{"formula": "C9H11Cl3N2O5", "sg": "P-1, no. 2", "xc": "r²SCAN+rVV10", "electron effective mass m_e* (10° off the b-axis) [m_e]": 12}